Relaxed structures from a DFT study of these cases:
- an O vacancy with added 2 H near the interface of amorphous ZrO2 on amorphous SiO2
- an O vacancy near the interface of amorphous ZrO2 on amorphous SiO2

They can include metastable forms and reference structures, such as a clean host or a free molecule. Learned potentials proposed many of the starting structures, and made any amorphous part.

A periodic cell (H2O149Si35Zr40, charge -2), relaxed in r2SCAN:
226
Lattice="11 0 0 0 11 0 0 0 24.5741" pbc="T T T"
O 7.041 3.679 0.064
Zr 8.063 7.373 0.148
Si 8.024 2.367 0.176
Zr 3.279 10.769 0.227
O 1.234 3.271 0.535
O 0.762 8.669 0.508
O 7.062 1.231 0.874
Zr 4.331 7.593 0.931
O 9.337 2.798 1.056
Zr 10.615 4.652 1.161
O 1.563 0.292 1.263
O 8.731 5.756 1.34
O 6.256 8.02 1.268
Zr 10.773 10.314 1.313
O 9.032 8.697 1.477
Zr 7.289 10.102 1.536
O 3.941 0.892 1.861
O 3.407 9.275 1.887
O 9.068 0.17 2.034
Zr 2.215 2.157 2.123
O 0.59 5.944 2.326
O 4.136 3.347 2.476
O 3.4 6.712 2.491
Zr 5.653 1.964 2.697
O 7.397 2.975 2.918
O 5.835 10.836 2.921
O 0.24 1.625 3.006
Zr 7.813 4.973 3.047
O 0.215 9.171 3.028
Zr 9.297 1.942 3.18
O 9.796 4.177 3.221
Zr 1.635 7.665 3.292
O 1.67 3.647 3.443
O 7.593 9.254 3.405
O 5.874 5.46 3.468
Zr 3.689 10.483 3.53
Zr 9.378 8.35 3.632
Zr 3.875 5.024 3.684
O 2.579 1.09 3.977
O 8.249 6.664 4.121
Zr 0.313 5.083 4.421
O 8.259 0.642 4.464
O 2.728 8.831 4.507
O 10.931 7.162 4.568
O 5.442 1.748 4.66
O 2.187 6.048 4.667
Zr 6.679 10.233 4.929
Zr 1.151 2.098 5.085
O 4.681 10.264 5.225
O 9.997 2.453 5.256
O 7.531 4.42 5.316
O 3.84 3.899 5.367
O 6.152 8.276 5.405
Zr 6.588 6.321 5.528
O 0.295 0.245 5.649
O 9.293 9.04 5.558
O 4.543 6.293 5.654
O 1.233 3.977 5.899
O 10.08 5.343 6.105
Zr 9.259 0.41 6.229
Zr 4.151 8.413 6.201
Zr 4.504 2.249 6.405
Zr 8.879 3.706 6.589
O 2.451 1.698 6.684
Zr 2.771 5.222 6.718
Zr 9.86 7.295 6.681
O 7.358 10.659 6.81
O 7.872 6.701 7.072
Zr 1.017 10.144 7.148
O 2.942 9.857 7.165
O 8.412 1.869 7.293
O 0.655 8.151 7.265
O 4.921 0.622 7.562
O 3.185 7.065 7.604
O 6.002 2.91 7.681
O 5.072 8.834 7.912
O 10.031 10.437 7.893
O 3.467 3.732 8.023
O 1.24 5.5 8.106
O 0.057 2.926 8.199
Zr 6.8 0.952 8.382
O 8.816 4.336 8.491
O 5.664 5.741 8.52
Zr 1.871 2.276 8.655
O 1.369 0.255 8.813
O 9.844 6.815 8.758
Zr 3.883 10.497 8.974
Zr 1.624 7.36 9.087
Zr 7.813 6.115 9.2
Zr 10.749 4.637 9.339
Zr 5.195 3.937 9.363
Zr 4.781 7.468 9.36
O 6.771 7.831 9.638
O 3.076 8.742 9.638
O 3.52 1.48 9.659
O 5.954 10.51 9.697
O 8.438 0.995 9.796
Zr 10.279 10.574 9.913
O 0.37 8.8 9.957
O 6.03 2.175 10.212
O 3.304 6.19 10.167
O 1.447 3.522 10.443
O 6.987 4.549 10.358
H 9.396 5.56 10.595
O 0.779 6.09 10.599
Zr 8.012 2.779 10.772
O 8.998 9.254 10.804
O 9.901 3.443 10.942
H 8.271 6.926 10.911
Zr 10.099 7.38 11.045
Zr 6.995 9.372 11.047
O 4.055 3.804 11.136
O 0.06 0.808 11.2
O 5.029 8.368 11.396
O 3.856 10.69 11.506
Zr 4.248 1.751 11.59
Zr 2.493 5.108 11.618
Zr 0.323 2.54 12.036
O 7.226 10.906 12.289
Si 4.156 9.354 12.355
O 2.438 1.976 12.572
O 7.957 2.378 12.679
O 0.303 7.628 12.685
O 5.476 1.676 13.138
O 7.248 8.207 13.063
O 2.897 8.695 13.141
Si 7.012 1.177 13.241
O 0.918 4.33 13.197
O 3.387 5.897 13.247
Si 8.508 7.086 13.315
O 5.183 9.709 13.601
O 0.341 1.807 13.939
Si 1.893 1.439 14.033
O 7.723 5.882 14.171
O 2.133 10.884 14.209
Si 0.004 7.575 14.254
Si 6.181 8.616 14.252
O 9.419 7.84 14.503
Si 2.301 9.332 14.512
O 9.615 4.165 14.588
Si 4.288 6.039 14.56
O 5.361 7.269 14.556
Si 0.204 4.586 14.659
O 7.454 0.843 14.759
O 5.003 4.593 14.797
O 0.39 6.16 14.947
O 0.913 8.697 14.989
O 2.782 2.207 15.125
Si 8.329 4.877 15.28
O 7.04 9.307 15.452
O 3.333 9.207 15.763
O 7.195 3.864 15.894
Si 7.653 10.76 15.911
O 0.704 3.862 16.035
O 3.513 6.322 15.985
Si 5.588 3.902 16.14
O 9.195 10.826 16.445
O 4.973 2.429 16.463
Si 3.425 1.982 16.58
O 8.881 5.709 16.565
O 0.309 1.38 17.02
O 3.192 0.474 17.075
O 6.798 0.205 17.209
Si 3.365 9.892 17.215
Si 0.908 2.893 17.3
O 5.049 4.769 17.426
Si 4.295 6.215 17.401
Si 10.011 0.594 17.619
O 2.506 2.856 17.596
O 5.54 7.236 17.6
O 4.773 9.693 17.926
Si 8.935 5.734 18.16
O 2.341 9.131 18.214
O 9.149 1.73 18.424
Si 6.16 10.318 18.371
O 3.245 6.592 18.577
O 0.185 3.379 18.676
O 10.289 6.455 18.662
O 8.736 4.259 18.774
O 7.756 6.558 18.823
O 7.059 9.03 18.766
O 10.393 10.523 18.778
Si 6.505 7.51 18.866
Si 9.685 3.051 19.208
Si 2.617 7.929 19.275
O 5.963 0.236 19.67
O 1.235 7.539 19.938
Si 10.69 7.173 20.049
O 5.808 7.179 20.286
Si 9.889 10.157 20.276
O 9.881 8.545 20.382
O 3.578 8.454 20.489
O 8.412 10.727 20.606
O 9.626 2.894 20.832
Si 7.007 0.478 20.865
O 7.188 2.067 20.988
O 10.466 6.131 21.277
Si 4.663 7.593 21.342
O 10.892 10.868 21.338
Si 8.329 2.861 21.812
O 3.896 6.291 21.921
O 7.761 4.326 22.184
O 6.321 10.939 22.213
O 5.396 8.484 22.498
Si 0.391 0.311 22.808
O 0.946 1.854 22.788
Si 10.668 6.569 22.831
O 1.026 7.51 22.758
O 2.575 4.096 22.939
O 5.18 4.233 22.88
Si 3.843 5.138 23.081
O 1.685 10.264 23.13
O 8.556 2.071 23.221
Si 6.13 9.732 23.242
O 9.424 7.45 23.313
Si 6.67 4.633 23.361
Si 1.962 2.78 23.687
Si 1.581 8.661 23.716
O 6.749 6.165 23.784
O 10.819 5.342 23.876
O 3.166 8.601 24.042
O 7.512 9.362 23.998
O 10.38 10.996 23.997
O 3.111 1.76 24.197
O 3.88 5.9 24.497
O 5.244 10.256 24.503

A periodic cell (H2O149Si35Zr40, charge -1, net moment 1 μB), relaxed in r2SCAN:
226
Lattice="11 0 0 0 11 0 0 0 24.5741" pbc="T T T"
O 7.056 3.674 0.102
Zr 8.094 7.357 0.143
Si 8.03 2.354 0.193
Zr 3.299 10.759 0.205
O 1.272 3.254 0.527
O 0.771 8.677 0.479
O 7.062 1.218 0.893
Zr 4.366 7.604 0.906
O 9.357 2.78 1.056
O 1.602 0.282 1.24
Zr 10.661 4.634 1.153
O 8.778 5.742 1.332
O 6.295 8 1.281
Zr 10.803 10.317 1.305
O 9.06 8.688 1.464
Zr 7.304 10.07 1.524
O 3.977 0.867 1.843
O 3.389 9.242 1.898
O 9.083 0.151 2.022
Zr 2.254 2.135 2.1
O 0.634 5.932 2.317
O 4.18 3.33 2.46
O 3.454 6.696 2.47
Zr 5.688 1.939 2.676
O 7.426 2.964 2.924
O 5.851 10.8 2.916
O 0.27 1.583 2.981
Zr 7.864 4.955 3.027
O 0.261 9.152 3.008
Zr 9.326 1.921 3.155
O 9.838 4.158 3.213
Zr 1.699 7.662 3.274
O 1.688 3.612 3.422
O 7.621 9.229 3.394
O 5.929 5.457 3.466
Zr 3.724 10.457 3.523
Zr 9.417 8.334 3.591
Zr 3.937 5.017 3.652
O 2.62 1.069 3.96
O 8.298 6.646 4.114
O 8.277 0.63 4.44
Zr 0.364 5.067 4.398
O 2.777 8.799 4.529
O 5.485 1.71 4.648
O 2.239 6.021 4.64
O 10.973 7.149 4.558
Zr 6.707 10.222 4.908
Zr 1.185 2.076 5.05
O 10.035 2.418 5.235
O 4.708 10.251 5.236
O 3.9 3.878 5.338
O 7.574 4.411 5.324
O 6.196 8.27 5.425
Zr 6.635 6.308 5.503
O 9.339 9.046 5.513
O 0.343 0.219 5.63
O 4.59 6.286 5.633
O 1.287 3.949 5.879
O 10.132 5.317 6.087
Zr 9.301 0.38 6.181
Zr 4.215 8.402 6.219
Zr 4.538 2.218 6.373
Zr 8.936 3.679 6.566
Zr 9.931 7.295 6.601
O 2.486 1.661 6.663
Zr 2.834 5.205 6.67
O 7.39 10.646 6.792
O 7.937 6.733 7.048
Zr 1.06 10.147 7.144
O 0.718 8.145 7.21
O 2.994 9.831 7.219
O 8.466 1.84 7.276
O 4.965 0.605 7.572
O 6.052 2.895 7.641
O 3.233 7.05 7.571
O 10.05 10.406 7.85
O 3.523 3.708 7.985
O 5.158 8.779 7.973
O 1.331 5.462 8.093
O 0.085 2.935 8.177
Zr 6.847 0.956 8.332
O 8.861 4.297 8.481
O 5.71 5.761 8.486
Zr 1.905 2.284 8.606
O 9.964 6.76 8.679
O 1.328 0.285 8.805
Zr 1.703 7.34 9.008
Zr 3.936 10.475 8.993
Zr 7.874 6.089 9.102
Zr 5.244 3.935 9.312
Zr 10.793 4.65 9.293
Zr 4.864 7.441 9.428
O 3.53 1.465 9.628
O 3.125 8.706 9.655
O 6.011 10.502 9.705
O 8.478 0.986 9.785
O 0.38 8.813 9.849
Zr 10.259 10.645 9.859
O 6.873 7.671 9.958
O 3.366 6.168 10.14
O 6.061 2.169 10.176
O 7.019 4.545 10.325
O 1.465 3.533 10.415
H 9.258 5.739 10.574
O 0.83 6.129 10.572
Zr 8.034 2.799 10.742
Zr 10.171 7.486 10.847
O 8.993 9.258 10.766
O 9.902 3.542 10.939
O 4.087 3.806 11.09
Zr 6.984 9.432 11.075
O 0.038 0.831 11.183
O 5.032 8.409 11.439
O 3.836 10.707 11.458
Zr 4.242 1.778 11.553
Zr 2.52 5.099 11.578
Zr 0.319 2.575 11.992
Si 4.097 9.385 12.336
H 8.737 6.536 12.377
O 7.278 10.864 12.41
O 2.437 2.014 12.546
O 7.963 2.374 12.648
O 0.035 7.639 12.651
O 5.481 1.68 13.085
O 0.895 4.362 13.148
O 2.818 8.72 13.092
O 3.388 5.885 13.233
O 7.151 8.197 13.197
Si 7.015 1.201 13.257
O 5.076 9.774 13.617
Si 8.251 7.087 13.662
O 0.32 1.856 13.897
Si 1.872 1.484 14.004
Si 10.94 7.582 14.237
O 2.088 10.922 14.162
Si 6.032 8.7 14.333
O 9.541 4.193 14.453
O 7.585 5.889 14.505
Si 2.241 9.372 14.471
Si 0.15 4.587 14.594
Si 4.229 6.037 14.585
O 5.238 7.334 14.625
O 9.356 7.822 14.573
O 7.384 0.944 14.812
O 5.012 4.623 14.836
O 0.343 6.167 14.886
O 0.839 8.731 14.912
O 2.747 2.251 15.102
Si 8.33 4.742 15.394
O 6.925 9.408 15.496
O 3.251 9.231 15.732
O 7.154 3.783 15.995
O 0.617 3.869 15.974
O 3.386 6.264 15.976
Si 7.589 10.853 15.957
Si 5.534 3.906 16.196
O 9.145 10.878 16.446
O 4.875 2.451 16.518
Si 3.318 2.012 16.586
O 9.112 5.385 16.648
O 3.001 0.502 17.04
O 0.221 1.439 17.037
Si 3.289 9.931 17.185
O 6.81 0.301 17.296
Si 0.805 2.957 17.285
Si 4.13 6.197 17.418
O 5.009 4.821 17.452
Si 9.926 0.659 17.642
O 2.404 2.917 17.579
O 5.235 7.359 17.655
O 4.728 9.87 17.833
Si 8.887 5.722 18.198
O 2.338 9.096 18.188
O 9.067 1.822 18.419
O 7.574 6.585 18.35
Si 6.101 10.39 18.402
O 0.066 3.495 18.633
O 3.031 6.483 18.575
O 10.151 6.565 18.72
Si 6.386 7.528 18.78
O 6.937 9.05 18.764
O 10.296 10.583 18.799
O 8.635 4.363 19.029
Si 9.612 3.108 19.258
Si 2.564 7.896 19.262
O 5.885 0.259 19.729
O 1.164 7.655 19.961
Si 10.631 7.244 20.096
O 5.88 7.093 20.258
Si 9.822 10.207 20.308
O 3.631 8.371 20.404
O 9.802 8.597 20.442
O 8.343 10.765 20.634
Si 6.942 0.512 20.913
O 9.625 2.842 20.867
O 7.144 2.099 21.028
O 10.461 6.152 21.285
Si 4.714 7.54 21.293
O 10.853 10.906 21.343
Si 8.323 2.848 21.843
O 3.938 6.257 21.893
O 7.8 4.325 22.232
O 6.274 10.966 22.268
O 5.422 8.471 22.436
Si 0.399 0.321 22.802
O 0.971 1.856 22.777
Si 10.706 6.553 22.842
O 1.072 7.479 22.757
O 2.603 4.089 22.931
O 5.206 4.214 22.904
Si 3.871 5.128 23.074
O 1.688 10.258 23.095
O 8.539 2.038 23.241
Si 6.137 9.699 23.236
O 9.474 7.441 23.338
Si 6.69 4.625 23.392
Si 1.994 2.771 23.672
Si 1.598 8.66 23.693
O 6.756 6.161 23.803
O 10.858 5.313 23.867
O 10.402 0.016 24.007
O 3.184 8.614 24.024
O 7.531 9.334 23.973
O 3.144 1.745 24.176
O 3.897 5.916 24.477
O 5.262 10.16 24.536

A periodic cell (H2O149Si35Zr40, charge +2), relaxed in r2SCAN:
226
Lattice="11 0 0 0 11 0 0 0 24.5741" pbc="T T T"
O 7.052 3.728 0.108
Zr 8.051 7.389 0.077
Si 8.004 2.401 0.209
Zr 3.277 10.787 0.247
O 0.767 8.704 0.488
O 1.226 3.301 0.558
Zr 4.339 7.6 0.915
O 7.043 1.282 0.958
O 9.323 2.83 1.089
Zr 10.642 4.676 1.16
O 6.256 8.015 1.235
O 1.582 0.313 1.294
Zr 10.781 10.353 1.264
O 8.737 5.877 1.446
O 9.039 8.755 1.384
Zr 7.259 10.109 1.488
O 3.968 0.886 1.899
O 9.063 0.169 2.029
O 3.33 9.244 1.966
Zr 2.252 2.172 2.099
O 0.641 5.962 2.324
O 4.194 3.368 2.514
O 3.458 6.696 2.517
Zr 5.686 1.967 2.729
O 0.244 1.652 3.019
O 7.401 3.046 3.006
O 0.218 9.174 2.977
O 5.827 10.804 2.964
Zr 9.28 1.944 3.137
Zr 7.878 5.029 3.115
O 9.823 4.199 3.246
Zr 1.697 7.728 3.243
O 7.536 9.147 3.313
Zr 9.356 8.318 3.408
O 1.706 3.648 3.456
Zr 3.712 10.483 3.557
Zr 3.918 5.041 3.703
O 5.944 5.476 3.656
O 2.596 1.087 4.001
O 8.329 6.663 4.314
O 8.188 0.639 4.41
Zr 0.371 5.092 4.378
O 10.932 7.199 4.483
O 2.719 8.818 4.601
O 5.405 1.715 4.694
O 2.198 6.049 4.686
Zr 6.706 10.13 4.888
Zr 1.135 2.07 5.032
O 9.982 2.394 5.255
O 9.228 9.139 5.341
O 4.699 10.209 5.289
O 3.849 3.877 5.417
O 7.596 4.416 5.535
O 6.181 8.203 5.524
O 0.274 0.22 5.644
Zr 6.551 6.224 5.661
O 4.496 6.297 5.66
O 1.227 3.929 5.91
Zr 9.206 0.425 6.138
O 10.162 5.378 6.087
Zr 4.172 8.386 6.228
Zr 9.83 7.397 6.283
Zr 4.456 2.176 6.394
Zr 9.059 3.694 6.634
O 2.4 1.603 6.729
Zr 2.756 5.181 6.674
O 7.312 10.691 6.776
O 8.062 6.79 7.138
Zr 0.92 10.19 7.185
O 8.402 1.884 7.29
O 0.447 8.137 7.273
O 2.815 9.657 7.468
O 4.875 0.549 7.643
O 3.22 7.011 7.601
O 5.901 2.875 7.71
O 9.904 10.383 7.833
O 5.12 8.745 8.022
O 3.398 3.708 8.063
O 1.199 5.585 8.123
O 0.061 3.041 8.238
Zr 6.779 0.985 8.319
O 5.789 5.757 8.263
Zr 1.865 2.258 8.645
O 8.853 4.289 8.604
O 1.033 0.386 8.807
Zr 1.713 7.464 8.873
Zr 7.749 6.023 9.021
Zr 3.993 10.374 9.081
Zr 5.106 3.994 9.372
Zr 10.852 4.671 9.415
Zr 4.916 7.383 9.474
O 3.405 1.339 9.693
O 9.681 6.494 9.677
O 6.071 10.453 9.714
O 8.438 1.078 9.78
O 3.209 8.527 9.83
O 0.457 8.959 9.847
Zr 10.159 10.822 9.82
O 6.971 7.595 10
O 3.775 5.805 10.084
O 6 2.206 10.221
O 6.901 4.616 10.345
O 1.413 3.609 10.498
O 1.105 6.326 10.614
Zr 8.017 2.899 10.708
O 9.084 9.311 10.886
Zr 10.477 7.759 11.044
O 9.842 3.793 11.105
Zr 7.037 9.416 11.113
O 10.901 1.009 11.179
O 4.029 3.671 11.213
O 5.141 8.337 11.496
O 3.913 10.606 11.492
Zr 4.251 1.687 11.584
Zr 2.595 5.095 11.586
Zr 0.258 2.667 12.117
H 8.909 6.58 12.348
Si 4.173 9.295 12.39
O 7.158 10.928 12.363
O 2.409 1.934 12.538
O 7.965 2.407 12.607
O 0.239 7.619 12.834
O 5.485 1.834 13.185
O 1.051 4.386 13.246
O 3.571 5.863 13.22
O 7.276 8.18 13.215
O 2.888 8.657 13.158
Si 7.008 1.26 13.261
Si 8.36 7.039 13.653
O 5.155 9.707 13.659
Si 1.9 1.441 14.022
O 0.354 1.87 13.97
H 5.139 3.908 14.039
O 2.09 10.872 14.174
O 7.681 5.775 14.39
Si 0.046 7.541 14.422
Si 6.166 8.687 14.368
O 9.691 4.166 14.488
Si 2.306 9.341 14.531
Si 4.317 6.098 14.589
O 9.437 7.726 14.63
Si 0.295 4.564 14.704
O 5.416 7.278 14.68
O 7.447 0.935 14.78
O 5.072 4.5 14.818
O 0.474 6.135 15.047
O 2.842 2.192 15.093
O 0.923 8.714 15.066
Si 8.441 4.707 15.377
O 7.059 9.403 15.502
O 3.373 9.19 15.733
O 7.25 3.72 15.945
O 3.522 6.185 15.984
Si 7.69 10.871 15.955
O 0.728 3.828 16.068
Si 5.677 3.777 16.303
O 9.245 10.919 16.419
O 4.964 2.363 16.523
Si 3.384 1.937 16.593
O 9.117 5.417 16.638
O 3.063 0.436 17.034
O 0.34 1.398 17.097
Si 3.381 9.873 17.201
O 6.892 0.297 17.284
Si 0.919 2.906 17.378
O 5.133 4.788 17.42
Si 4.235 6.168 17.459
O 2.532 2.867 17.606
Si 10.015 0.637 17.666
O 5.331 7.32 17.688
O 4.827 9.832 17.824
Si 8.951 5.704 18.217
O 2.414 9.022 18.163
O 9.168 1.802 18.447
O 7.626 6.531 18.436
Si 6.195 10.373 18.395
O 3.111 6.426 18.58
O 0.191 3.443 18.724
O 10.217 6.552 18.708
Si 6.47 7.524 18.835
O 7.039 9.035 18.751
O 10.324 10.526 18.798
O 8.738 4.32 19.002
Si 9.709 3.078 19.305
Si 2.62 7.847 19.266
O 5.952 0.246 19.708
O 1.226 7.596 19.96
Si 10.684 7.223 20.097
O 5.939 7.129 20.311
Si 9.861 10.184 20.319
O 3.675 8.361 20.392
O 9.867 8.576 20.459
O 8.383 10.735 20.669
Si 6.985 0.506 20.911
O 9.674 2.839 20.916
O 7.197 2.091 21.006
O 10.489 6.141 21.291
Si 4.74 7.554 21.32
O 10.902 10.915 21.328
Si 8.344 2.846 21.855
O 3.954 6.274 21.912
O 7.802 4.322 22.219
O 6.265 10.998 22.257
O 5.393 8.504 22.477
Si 0.42 0.351 22.787
O 0.994 1.884 22.789
Si 10.698 6.59 22.837
O 1.071 7.507 22.768
O 5.197 4.211 22.901
O 2.589 4.121 22.963
Si 3.874 5.138 23.083
O 1.708 10.294 23.125
Si 6.103 9.751 23.238
O 8.518 2.051 23.272
O 9.46 7.485 23.308
Si 6.684 4.631 23.363
Si 1.972 2.816 23.707
O 6.758 6.177 23.745
Si 1.598 8.688 23.702
O 10.808 5.368 23.901
O 10.406 0.053 23.982
O 7.5 9.382 23.975
O 3.18 8.645 24.066
O 3.103 1.81 24.304
O 3.91 5.921 24.494
O 5.254 10.243 24.555

A periodic cell (H2O149Si35Zr40, charge +2), relaxed in r2SCAN:
226
Lattice="11 0 0 0 11 0 0 0 24.5741" pbc="T T T"
O 7.048 3.735 0.119
Zr 8.046 7.392 0.079
Si 8.006 2.414 0.21
Zr 3.282 10.781 0.237
O 0.79 8.701 0.51
O 1.221 3.31 0.555
Zr 4.344 7.59 0.905
O 7.047 1.291 0.957
O 9.321 2.845 1.099
Zr 10.637 4.674 1.161
O 6.254 8.025 1.232
O 1.596 0.307 1.306
Zr 10.786 10.36 1.271
O 9.046 8.769 1.365
O 8.735 5.918 1.497
Zr 7.259 10.113 1.469
O 3.98 0.888 1.891
O 9.062 0.176 2.022
O 3.34 9.242 1.954
Zr 2.262 2.175 2.083
O 0.651 5.959 2.319
O 4.2 3.369 2.517
O 3.463 6.694 2.519
Zr 5.693 1.967 2.722
O 0.242 1.648 3.006
O 7.403 3.05 3.018
O 0.204 9.17 2.978
O 5.832 10.796 2.957
Zr 9.274 1.942 3.131
Zr 7.879 5.036 3.157
Zr 1.68 7.722 3.215
O 9.827 4.198 3.253
O 7.533 9.125 3.286
Zr 9.345 8.29 3.377
O 1.703 3.641 3.453
Zr 3.719 10.485 3.534
Zr 3.924 5.043 3.707
O 5.946 5.464 3.69
O 2.603 1.087 3.994
O 8.171 0.629 4.397
Zr 0.373 5.088 4.376
O 8.337 6.66 4.367
O 10.931 7.192 4.462
O 2.701 8.821 4.582
O 5.397 1.698 4.683
O 2.196 6.042 4.694
Zr 6.709 10.093 4.868
Zr 1.13 2.056 5.009
O 9.975 2.374 5.246
O 9.204 9.136 5.309
O 4.698 10.19 5.273
O 3.836 3.844 5.417
O 7.611 4.41 5.549
O 6.158 8.16 5.483
O 0.256 0.204 5.598
O 4.474 6.266 5.649
Zr 6.536 6.19 5.732
O 1.215 3.91 5.911
Zr 9.191 0.41 6.115
O 10.162 5.377 6.086
Zr 4.145 8.362 6.166
Zr 9.807 7.396 6.254
Zr 4.439 2.129 6.375
Zr 9.081 3.676 6.633
O 2.376 1.554 6.723
Zr 2.75 5.139 6.665
O 7.304 10.667 6.762
Zr 0.917 10.192 7.139
O 8.071 6.821 7.181
O 0.44 8.132 7.24
O 8.394 1.867 7.288
O 2.784 9.584 7.479
O 3.267 6.959 7.619
O 4.864 0.512 7.652
O 5.887 2.828 7.68
O 9.904 10.35 7.795
O 5.132 8.74 7.932
O 3.383 3.662 8.061
O 1.194 5.596 8.126
O 5.832 5.711 8.146
O 0.06 3.038 8.229
Zr 6.774 0.95 8.308
Zr 1.854 2.23 8.648
O 8.867 4.304 8.582
O 0.998 0.373 8.772
Zr 1.708 7.482 8.825
Zr 7.776 6.01 9.047
Zr 4 10.322 9.074
Zr 4.89 7.293 9.279
Zr 5.109 3.928 9.363
Zr 10.857 4.657 9.422
O 3.36 1.252 9.705
O 6.066 10.352 9.739
O 8.421 1.028 9.766
O 9.666 6.463 9.76
O 3.258 8.463 9.793
O 0.485 8.954 9.845
Zr 10.163 10.799 9.784
O 3.845 5.734 10.077
O 6.832 7.517 10.057
O 5.987 2.154 10.18
O 6.889 4.574 10.299
O 1.404 3.588 10.489
O 1.143 6.342 10.625
Zr 7.991 2.847 10.708
O 9.084 9.244 10.798
O 9.817 3.752 11.08
Zr 10.558 7.739 11.078
Zr 7.111 9.365 11.116
O 10.882 0.985 11.154
O 4.013 3.605 11.201
O 3.947 10.482 11.465
Zr 4.178 1.635 11.608
Zr 2.634 5.068 11.605
O 4.933 8.099 11.697
Zr 0.238 2.647 12.102
H 4.924 7.251 12.181
H 8.967 6.623 12.372
O 7.313 10.833 12.37
Si 4.095 9.303 12.525
O 2.357 1.835 12.562
O 7.908 2.361 12.586
O 0.247 7.785 12.89
O 5.461 1.559 13.093
O 3.613 5.964 13.144
Si 7.019 1.163 13.245
O 1.048 4.374 13.212
O 7.266 8.178 13.185
O 2.828 8.71 13.307
Si 8.374 7.065 13.668
O 5.189 9.732 13.661
O 0.285 1.907 13.966
Si 1.818 1.433 14.073
O 1.901 10.863 14.287
O 9.649 4.165 14.449
O 7.69 5.814 14.387
Si 6.174 8.682 14.385
Si 0.027 7.577 14.473
Si 4.346 6.03 14.589
O 5.388 7.304 14.619
Si 0.251 4.549 14.665
O 9.419 7.786 14.652
Si 2.244 9.369 14.691
O 7.456 0.908 14.77
O 5.072 4.596 14.803
O 0.426 6.123 14.975
O 2.773 2.18 15.114
O 0.913 8.662 15.244
Si 8.405 4.706 15.37
O 7.08 9.385 15.506
O 3.378 9.307 15.826
O 7.216 3.759 15.947
O 3.47 6.294 15.935
O 0.681 3.835 16.037
Si 7.672 10.869 15.97
Si 5.599 3.896 16.181
O 4.935 2.448 16.481
O 9.214 10.93 16.463
Si 3.382 2.016 16.608
O 9.126 5.407 16.622
O 3.088 0.531 17.133
O 0.318 1.424 17.105
O 6.807 0.295 17.251
Si 3.352 9.966 17.309
Si 0.892 2.944 17.365
O 5.071 4.836 17.41
Si 4.203 6.223 17.401
O 2.498 2.948 17.596
O 5.318 7.374 17.623
Si 10.004 0.659 17.691
O 4.763 9.847 17.996
Si 8.92 5.712 18.193
O 2.337 9.116 18.224
O 7.603 6.556 18.389
Si 6.179 10.396 18.422
O 9.149 1.812 18.478
O 3.095 6.514 18.54
O 0.153 3.487 18.702
O 10.184 6.558 18.706
O 7.041 9.059 18.734
Si 6.444 7.55 18.78
O 10.33 10.544 18.814
O 8.699 4.342 19.006
Si 9.685 3.111 19.304
Si 2.584 7.892 19.27
O 5.996 0.297 19.722
O 1.2 7.588 19.967
Si 10.657 7.223 20.091
O 5.901 7.161 20.258
Si 9.868 10.188 20.329
O 3.625 8.384 20.424
O 9.85 8.581 20.463
O 8.405 10.76 20.706
Si 7.012 0.538 20.933
O 9.684 2.884 20.92
O 7.212 2.123 21.038
O 10.467 6.143 21.294
Si 4.725 7.571 21.295
O 10.925 10.901 21.337
Si 8.365 2.883 21.867
O 3.967 6.28 21.909
O 7.816 4.353 22.246
O 6.277 0.019 22.269
O 5.4 8.514 22.455
Si 0.43 0.348 22.791
O 1 1.881 22.792
Si 10.682 6.592 22.834
O 1.062 7.502 22.782
O 5.197 4.21 22.904
O 2.589 4.124 22.956
Si 3.876 5.142 23.071
O 1.716 10.291 23.142
Si 6.104 9.755 23.223
O 8.546 2.079 23.282
O 9.45 7.493 23.311
Si 6.679 4.639 23.374
Si 1.972 2.823 23.704
Si 1.603 8.679 23.711
O 6.737 6.182 23.773
O 10.781 5.372 23.907
O 10.416 0.053 23.989
O 7.498 9.381 23.971
O 3.189 8.636 24.06
O 3.097 1.822 24.323
O 3.899 5.915 24.491
O 5.256 10.247 24.545
